Computed values

[r2SCAN] Cu2HgAl2S5 (P1), Cm order with 37% unlike pairs (remark: doubtful: it includes the strain energy of another functional's geometry): E_rel (reference: Cm ordering, 68% unlike pairs) = 103.4 meV per atom